Computed values

Within r2SCAN+rVV10, SiCl2 on an unpassivated Si(100) wafer surface, p(2×2) with buckled dimers (non-dissociative adsorption, θ = 0.85 nm⁻²) (remark: this method missed its lab check; at best metastable, as a reacted form is lower in r2SCAN+rVV10) is found to have an adsorption energy, defined as E(adsorbate/surface) − E(surface) − E(free adsorbate) of -2.68 eV.
Within ωB97M-V//r2SCAN+rVV10, CoCp(CO)2 adsorbed on amorphous InGaZnO4 with 6.9 OH per nm² (non-dissociative adsorption, θ = 0.86 nm⁻²) (remark: not checked against measurements; one small patch, and a learned potential made the glass; the surface is metastable, as it has a lower form) is found to have an adsorption energy, defined as E(adsorbate/surface) − E(surface) − E(free adsorbate) of -0.86 eV.
cyclo[CH2CH2CH2CH2CH2] adsorbed on Al-terminated γ-TiAl(110) was studied in RPBE//rev-vdW-DF2 (remark: the same calculation in rev-vdW-DF2 missed its lab check), where its energy of adsorption (negative = exothermic) equals 0.15 eV and its ΔE_form (ref. CH4(g) and H2(g)) equals 4.26 eV.
Within HSE06-D3//r2SCAN+rVV10, HCl on fluorinated α-Al2O3(1-102), terminal F density 8.2 nm⁻², bridging F density 8.2 nm⁻² (non-dissociative adsorption, θ = 0.82 nm⁻²) (remark: not checked against measurements; the surface is metastable, as it has a lower form) is found to have an adsorption energy, defined as E(adsorbate/surface) − E(surface) − E(free adsorbate) of -0.22 eV.
Within rev-vdW-DF2//r2SCAN+rVV10, H2O on fluorinated r-TiO2(110) with terminal and bridging F densities of 5.2 and 5.2 nm⁻² (non-dissociative adsorption, θ = 0.87 nm⁻²) (remark: not checked against measurements; depends on the slab's thickness; the surface is metastable, as it has a lower form) is found to have an adsorption energy, defined as E(adsorbate/surface) − E(surface) − E(free adsorbate) of -0.40 eV.
Within optB88-vdW//rev-vdW-DF2, atomic Br adsorbed on Si-terminated C54-TiSi2(111) precovered with 17.6 Si per nm² (1.36 nm² cell) (remark: the same calculation in rev-vdW-DF2 missed its lab check on clean surfaces; the surface itself rearranges; the layer rearranges into a lower form than its reference; the layer has a lower arrangement that the search missed; the search may have missed a lower arrangement of the layer) is found to have an energy of adsorption (negative = exothermic) of -3.55 eV and an adsorption energy difference from the bare surface (positive if weaker) of -0.71 eV.
CO2 adsorbed on Al/Sc-terminated Al3Sc(111) was studied in RPBE//rev-vdW-DF2 (remark: the same calculation in rev-vdW-DF2 missed its lab check), where its energy of adsorption (negative = exothermic) equals -0.19 eV and its formation energy (gas-phase references: H2O, CH4, H2) equals 1.83 eV.
Within optB88-vdW//rev-vdW-DF2, MoOBr2 adsorbed on Mo(110) precovered with 8.9 C per nm² (1.12 nm² cell) (remark: the same calculation in rev-vdW-DF2 missed its lab check on clean surfaces; the surface itself rearranges; the layer rearranges into a higher form than its reference, and a lower one may exist; an adsorbed state may be short-lived; the layer has a lower arrangement that the search missed; may include a further rebuilding of the surface) is found to have an energy of adsorption (negative = exothermic) of -6.14 eV.
PH3 adsorbed on a free monolayer of MoS2 (coverage 0.72 per nm², intact) was studied in ωB97M-V//r2SCAN+rVV10 (remark: not checked against measurements), where its adsorption energy, defined as E(adsorbate/surface) − E(surface) − E(free adsorbate) equals -0.22 eV.
Within r2SCAN+rVV10//rev-vdW-DF2, Co(acac)2 adsorbed on Si-terminated CoSi2(111) precovered with 16.1 Si per nm² (1.49 nm² cell, acac: acetylacetonate) (remark: the same calculation in rev-vdW-DF2 missed its lab check on clean surfaces; may be bound too weakly, as this method favours another spin) is found to have an energy of adsorption (negative = exothermic) of -1.91 eV and an adsorption energy difference from the bare surface (positive if weaker) of 0.26 eV.
HfCl4 adsorbed at the bare (0001) face of β-Si3N4 (non-dissociative adsorption, θ = 0.67 nm⁻²) was studied in rev-vdW-DF2//r2SCAN+rVV10 (remark: not checked against measurements; partly dissociated, with a bond stretched by over 18%; the surface is metastable, as it has a lower form), where its adsorption energy, defined as E(adsorbate/surface) − E(surface) − E(free adsorbate) equals -5.25 eV.
Within HSE06-D3//r2SCAN+rVV10, CF2 adsorbate on a clean GaAs(110) substrate (non-dissociative adsorption, θ = 0.74 nm⁻²) (remark: the same calculation in r2SCAN+rVV10 missed its lab check; a bond of the surface opens) is found to have an adsorption energy, defined as E(adsorbate/surface) − E(surface) − E(free adsorbate) of -1.20 eV.